| Crystal | Case | Functional | Remark | Onset of the O K-edge absorption (where the cross-section reaches 0.25 Mb) [eV] | Centroid of the O K-edge absorption (over 528 to 548 eV) [eV] | Peak energy of the O K-edge absorption (the only peak) [eV] |
|---|---|---|---|---|---|---|
| am-InGaZnO$_{4}$ | O atom (neighbours Ga at 1.85 Å (which has 4 O), Zn at 1.94 Å (4 O), Ga at 1.95 Å (5 O)), pristine structure from quench run 8, 1 eV line broadening, absolute energy scale set by the measured peak of ZnO | LAK with a full core hole on r2SCAN geometries | such values missed their lab check; a learned potential made the glass | 532.32 | 538.81 | 536.5 |